Calculated properties

Crystal  Case  Theory  Remark  Result
amorphous InGaZnO4 (cooled at 270 K/ps)  Ga atom (bonded to 4 O; 3.94 Å from the defect) at interstitial H (charge -1; as a hydroxyl; nearest metals In at 2.6 Å, In at 2.7 Å, Ga at 2.8 Å, In at 2.8 Å and In at 3.0 Å)  r²SCAN  not checked against measurements; a learned potential made the glass; metals trap two of the electrons, and in HSE06 such forms are almost never as stable as charge +1; includes a lasting rearrangement of the glass; without the cell's charged background, about 0.2 eV higher per unit of positive charge; with the core hole its sign may differ  Ga 1s binding energy shift in the initial-state approximation, relative to the Ga mean in the pristine film 0.16 eV; initial-state chemical shift of the Ga 1s XPS binding energy from the same atom's defect-free value -0.35 eV
transition state in the aqueous cleavage of the Ge-Si bond of GeH2(SiH3)-SiH3 (a cluster model of SiGe) by two HF  3 further explicit waters, etchant at 1 mol/L, its parts already together, direct path with no adduct; at this point: Ge-F forms, Ge-Si breaks and 4 H transfers  B3LYP-D4/C-PCM  -  Ge–Si distance to the leaving group 3.132 Å; absolute value of the imaginary frequency 409 cm⁻¹; r(Ge–F, forming) 1.926 Å; ∠(forming bond, bond to LG) 172 degrees
reaction IrF6(g) + 3 chd(g) → Ir(s) + 3 C6H6(g) + 6 HF(g)  chd: 1,3-cyclohexadiene  r2SCAN+rVV10//rev-vdW-DF2  this method missed its lab check, putting depositions too far uphill  ΔE_elec of reaction -6.29 eV; Gibbs reaction energy at 200 °C, all gases at 1 bar each -9.70 eV; Gibbs reaction energy at 300 °C, all gases at 1 bar each -10.36 eV; Gibbs reaction energy at 400 °C, all gases at 1 bar each -11.03 eV
Co on a Sc site at the Σ3 (112)[11̄0] symmetric tilt grain boundary of L1_2-ordered Al₃Sc  substituting for Sc 0.4 Å from the boundary plane, one solute atom per 1.64 nm²  r²SCAN  not checked against measurements; the solute relaxes over 1 Å off that site  E_seg vs. substitutional solute in bulk Al₃Sc (E_seg < 0: segregation favored) -0.76 eV